When TlCu2TaTe4 (C2) (temperature: 600, bands: hse06, carriers: holes, doping: 19) is calculated with derived from AMSET without the carriers' screening of phonons (r²SCAN's bands fitted to HSE06's, with spin-orbit coupling), and from the phonons' Boltzmann equation (r²SCAN+rVV10), the peak figure of merit with holes at 600 K for the lattice scaled from 300 K is 1.02.